wurtzite AlN (P63mc), Li on Al's site next to a vacancy of N, charge 0, spin 1/2, about Cs symmetry, nucleus: Al with 3 N at 1.82 to 1.84 Å, 3.45 Å from the atom with the most spin by DD-PBE0 on HSE06 geometries (remark: the isotropic part lacks core polarization) -> isotropic ²⁷Al hyperfine coupling a 8.41 MHz, axial ²⁷Al hyperfine coupling b (A∥ = a + 2b) 7.83 MHz